Crystal	System	Theory	Remark	Fermi-contact hyperfine coupling a for silicon-29 [MHz]	A_dip(²⁹Si) (A∥ = A_iso + 2A_dip) [MHz]
Si	Ge_Si–Coᵢ complex, charge +1, spin 1, about C2v symmetry, nucleus: Si with 4 Si at 2.35 to 2.39 Å and 1 Co at 2.42 Å, 2.42 Å from the atom with the most spin, mean of 2 alike	HSE06	the isotropic part lacks core polarization	-6.11	1.08